wurtzite AlN in P63mc, Hf on Al's site next to Zr on Al's site, charge -1, spin 1/2, about Cs symmetry, nucleus: Al with 4 N at 1.87 to 1.89 Å, 2.82 Å from the atom with the most spin, mean of 2 alike
functional: hybrid DFT (HSE06)
remark: the isotropic part lacks core polarization
principal ²⁷Al hyperfine coupling of smallest magnitude: -1.63 MHz
²⁷Al principal hyperfine constant A<sub>ii</sub> (middle in magnitude): -2.47 MHz
principal ²⁷Al hyperfine coupling of largest magnitude: 4.99 MHz

amorphous 1:1:4 indium-gallium-zinc oxide, O atom (neighbours Zn at 1.95 Å (which has 4 O), In at 2.12 Å (4 O), In at 2.15 Å (4 O), Zn at 2.26 Å (4 O); 2.56 Å from the defect) at an O vacancy (charge 0; the missing O was bonded to 1 In, 1 Ga and 2 Zn; nearest metals Ga at 1.6 Å, Zn at 1.7 Å, In at 2.1 Å, Zn at 2.6 Å and Ga at 3.3 Å)
functional: r2SCAN with a full core hole
remark: such values missed their lab check; a learned potential made the glass
oxygen K-edge absorption threshold shift ΔE relative to the same atom in the absence of the defect: -0.45 eV
O K-edge XANES centroid shift (same atom, with defect minus without): -0.13 eV

elemental ruthenium in P6<sub>3</sub>/mmc, hexagonal, ordered alloy with Ni on 1 of 16 Ru sites, charge-neutral Ru<sub>15</sub>Ni cell with P-6m2 symmetry
functional: DFT (r2SCAN)
mean a-axis lattice parameter in terms of the host cell: 2.694 Å
mean c lattice constant per host cell: 4.243 Å

ordered Ga<sub>0.75</sub>Al<sub>0.25</sub>P in P-43m, cubic, Ag<sub>Al</sub> center, ordered phase of the alloy
functional: hybrid DFT (HSE06)
r<sub>min</sub>(Ag–P), charge state q = -2: 2.43 Å
displacement of Ag from the lattice site in charge state -2: 0.01 Å

Si<sub>0.5</sub>Ge<sub>0.5</sub>(100), with OH on each dimer's Si and H on its Ge, on alternate sides of the row, band of the O-H stretch of OH bonded to Si (one mode per cell) at the reacting site after the step O-H* + Hf(NMe2)4 → O-Hf(NMe2)3* + HNMe2, slab model with a cell area of 1.2 nm²
functional: rev-vdW-DF2
remark: one random arrangement of the alloy; the product may have lower forms
harmonic frequency ω: 3658 cm^-1

single S adatom on bare CoSi2(111), ending in a Si-Co-Si trilayer
functional: rev-vdW-DF2
remark: the same calculation in r2SCAN+rVV10 missed its lab check on barriers
adatom migration barrier for hopping in the most favourable direction: 0.373 eV

amorphous HfO2 with 6.7 OH per nm², then modified (added HCl: 5.0 per nm²), recoil ejection of HfCl2 from the surface, 7.127 eV kick of the HfCl<sub>2</sub> group as a whole away from the surface along its normal, attached through 4 Hf-O and 1 Hf-Cl bonds, Hf 1.85 Å below the topmost atom, 1.19 nm² cell at 0 K, one trajectory, fragment = kicked atoms with any co-departing ligands, minus dropped ones
functional: r2SCAN molecular dynamics
remark: may be off, as the trajectory didn't conserve energy well; a learned potential made the glass
magnetic moment within the departing fragment's atomic spheres at 391.3 fs: 0.00 μ_B
magnetic moment within the departing fragment's atomic spheres at 488.8 fs: 0.00 μ_B
magnetic moment within the departing fragment's atomic spheres at 581.8 fs: 0.00 μ_B

fluorine substituting for oxygen in amorphous indium gallium zinc oxide (In:Ga:Zn = 3:1:1), O site, pre-defect bonds to In of 2.06/2.06/2.17 Å, E<sub>F</sub> = E<sub>C</sub>, vs. ½F<sub>2</sub> and ½O<sub>2</sub>
functional: DD-PBE0
remark: a learned potential made the glass; not checked against measurements; one site in one model; it settled at another place or with other bonds; includes a lasting rearrangement of the glass
defect formation energy, q = +1: -1.40 eV